Within r²SCAN, the F–H complex (F_O–H_i) in ordered Hf0.5Zr0.5O2 (space group Pc, No. 7) (ordered phase of the alloy, minimum-energy defect configuration at each q) (remark: not checked against measurements) is found to have a defect relaxation volume for q = 0 of 2.6 Å3, a strain derivative of the formation energy in charge state 0 under tensile biaxial strain in the (001) plane of -1 meV/% and a dE_f/dε (uniaxial stress ∥ [100], tensile ε > 0, q = 0) of 12 meV/%.
Within LDA, cadmium-doped HfO2 in the polar Pca2_1 phase, Cd on 3.12% of cation sites with compensating V_O on 1.56% of O sites (zero stress, one Hf31CdO63 special quasirandom structure (SQS)) (remark: not checked against measurements) is found to have a one third of the trace of the optical dielectric tensor of 5.14.